DFT results

SrPbTeO6 in P312 / r2SCAN / electron effective mass: 0.44 m_e
Ca₃MgSe₄ in Pm3̄m / TASK / electron effective mass: 0.27 m_e
SrInAlTe₄ in P4/nbm / PBEsol / electron effective mass: 0.20 m_e
AsNbO₄ in I4₁/a / r2SCAN / electron effective mass: 0.76 m_e
Ba₄PTe₂I in I4/mmm / MS-PBEl / electron effective mass: 0.40 m_e
LiAgZnSiSe4 in I-4 / HISS+SOC / electron effective mass: 0.21 m_e
Cs₂KNb₃O₉ in P3m1 / r2SCAN / electron effective mass: 1.68 m_e
K₂ZnSiTe₄ in I4̄2m / r2SCAN / electron effective mass: 0.35 m_e
SrBa₃S₄ in R3̄m / LDA / electron effective mass: 0.39 m_e
cesium tetrachlorozincate in I4/mmm / r2SCAN / electron effective mass: 0.55 m_e
Mg₃Nb₂O₈ in C2/m / HISS / electron effective mass: 2.04 m_e
CsRbO in F4̄3m / r2SCAN / electron effective mass: 0.36 m_e
RbBaAs in P4/nmm / PBEsol / electron effective mass: 0.26 m_e
CdMg₄S₂Se₃ in Imm2 / PBEsol / electron effective mass: 0.19 m_e
Ba₂SbH in P4/nmm / r2SCAN / electron effective mass: 0.25 m_e
Y₄Si₃GeO₁₄ in Pm / r2SCAN / electron effective mass: 0.58 m_e
BaCaOSe in P63mc / HSE06 / electron effective mass: 0.33 m_e
MgZnCd₂Te₄ in Amm2 / r2SCAN / electron effective mass: 0.12 m_e
MgAl₂TiO₆ in R3 / r2SCAN (remark: doubtful) / electron effective mass: 4.44 m_e
Cd₃HgZn₂Te₅Se in Cm / HSEsol / electron effective mass: 0.09 m_e
Li₂CaI₄ in Cmmm / r2SCAN+D3(BJ) / electron effective mass: 0.68 m_e
NaAlTe₂ in I4̄2d / r2SCAN / electron effective mass: 0.23 m_e
Rb₂KAlF₆ in P3̄m1 / mBEEF / electron effective mass: 0.77 m_e
AuCuAl2Se4 in I-4 / PBEsol / electron effective mass: 0.08 m_e
P₂S in P2₁/m / r2SCAN+D3(BJ) / electron effective mass: 0.34 m_e
copper(I) dicyanamide in Cmcm / HSE06+D3(BJ) / electron effective mass: 0.42 m_e
BaY2O4 in Cmcm / PBEsol / electron effective mass: 0.60 m_e
Sc₂AsPSe₆Te₂ in P1 / PBEsol / electron effective mass: 0.42 m_e
Ba₃MgO₄ in R3̄c / r2SCAN / electron effective mass: 0.54 m_e
Sn₂Zn₂SSe₃ in R3m / r2SCAN+rVV10 (remark: doubtful: the gap is so narrow that the bands may be inverted) / electron effective mass: 0.57 m_e
Li₂AgBiS₄ in I4̄2m / HSE06 / electron effective mass: 0.46 m_e
Na4RaP2 in R-3m / r2SCAN / electron effective mass: 0.15 m_e